Computed values

GGA-PBEsol gives the (0001) surface of hcp Ni [P63/mmc] (6.1 Å film) a density of states within about 0.2 eV of the Fermi level of 2.134 states/eV per atom, a spin polarisation near the Fermi level of -84.11 % and a largest spin moment on one atom of 0.739 μB.
DFT-LDA predicts that a sheet of Janus SnSSe [P3m1] (3 layers) (remark: doubtful) has an electron affinity of 5.39 eV.
GGA-PBE gives V_{O}⁰ (next to 2 Hf and 1 Sn) in HfSnO₄ [Cmmm] (24 atoms per supercell) a mean outward shift of the defect site's first shell of neighbours of -0.118 Å and a largest shift of a host atom of 0.666 Å.
revPBE gives a film, in (111) orientation, of Al (around 12 angstroms thick, outermost aluminum swapped out for antimony) a computed band gap of 0.00 eV.
DFT-LDA predicts that the (110) surface of NiCuAl2 [P4/mmm] (8.3 Å film) has a work function of 4.76 eV.
PET-OMat-S (machine-learned potential) predicts that SrCa [P4/mmm] has a formation energy of 0.02 eV/atom.
GGA-PBEsol predicts that V_{Ni}⁰ (6-fold site) in CaCu5-type LaNi₅ (36 atoms per supercell) has a mean outward shift of the defect site's first shell of neighbours of 0.006 Å and a largest shift of a host atom of 0.202 Å.
GGA-PBEsol gives Sr₃Ca₃Au₂ZnHg [Amm2] a formation energy of -0.48 eV/atom.
GGA-PBE gives the (001) surface of CoAs [Pnma] (5.9 Å film) a net magnetic moment of 0.00 μB/atom.
HSEsol predicts that a two-dimensional structure of In₂TeSe [Pmn2₁] (number of layers: 2) has an electron affinity of 4.22 eV.
GGA-PBE gives a two-dimensional structure of MoSe₂ an electron affinity of 3.90 eV.
MACE-MPA-0 (machine-learned potential) predicts that RbRu₂Ge₂ [Fddd] has a formation energy of -0.06 eV/atom.
vdW-DF-cx gives Y_{Ba} in BaSrO₂ [P4/mmm] (sublattice concentration 1/8) (remark: doubtful: the moment doesn't fit the electron count, so bands are partly filled on this k-mesh) a net spin moment of the cell of 0.778 μB and a largest spin moment on one atom of 0.055 μB.
GGA-PBE gives Nᵢ⁰ in NiAs-type MnTe (36 atoms per supercell) a largest shift of a host atom of 0.835 Å.
GGA-PBEsol gives a (11-20)-oriented MgPbCSe surface [R3m] (film 3.9 angstroms in thickness) an ionization energy of 5.16 eV.
optB88-vdW gives a sheet of SbBr3 [C2/m] (1 layer) a cleavage energy of 0.29 J/m2.